First-principles data

| Formula | Symmetry | Case | Theory | Result |
|---|---|---|---|---|
| γ-TiAl | - | - | SCAN | near-Fermi-level density of states (DOS, window half-width ≈ 0.2 eV) 0.778 states/eV per atom; average band velocity magnitude at E$_F$ 4.098 10⁵ m/s |
| AgZr$_6$Al | No. 123 | - | DFT-r2SCAN | near-Fermi-level density of states (DOS, window half-width ≈ 0.2 eV) 0.920 states/eV per atom |
| TaNi3 | Pm-3n | - | DFT-HSE06 | near-Fermi-level density of states (DOS, window half-width ≈ 0.2 eV) 0.567 states/eV per atom |
| Lu$_3$GaN | No. 221 | - | DFT-HSE06 | near-Fermi-level density of states (DOS, window half-width ≈ 0.2 eV) 0.305 states/eV per atom |
| YPtP$_2$ | No. 119 | - | DFT (LDA) | near-Fermi-level density of states (DOS, window half-width ≈ 0.2 eV) 0.287 states/eV per atom; average band velocity magnitude at E$_F$ 6.740 10⁵ m/s |
| Sc$_2$Co$_3$Ga | No. 166 | -1% uniaxial strain along [1-100] | DFT-PBEsol | near-Fermi-level density of states (DOS, window half-width ≈ 0.2 eV) 1.250 states/eV per atom; E$_{strain}$ 0.891 meV per atom; tension-positive uniaxial stress -2.007 GPa |
| RuIrAu$_2$ | No. 119 | - | HSE12s | near-Fermi-level density of states (DOS, window half-width ≈ 0.2 eV) 0.728 states/eV per atom; average band velocity magnitude at E$_F$ 3.692 10⁵ m/s |
| LiCu2Ge | Fm-3m | on the lattice of LiAg2Ge | DFT (LDA) | near-Fermi-level density of states (DOS, window half-width ≈ 0.2 eV) 0.269 states/eV per atom; average band velocity magnitude at E$_F$ 9.324 10⁵ m/s; elastic constant C$_{11}$ 32.76 GPa; elastic constant C$_{12}$ 19.33 GPa; elastic constant C$_{44}$ -56.50 GPa |